Si dangling bond (backed by two C and one O) with added H near the interface of SiO2 on 3C-SiC(001), 0.8 Å into the 3C-SiC from interface 1 / HISS (remark: one site in one model; shallow levels aren't counted; a lower structure may be missing) / stable charge across the gap of 3C-SiC: 0.00 e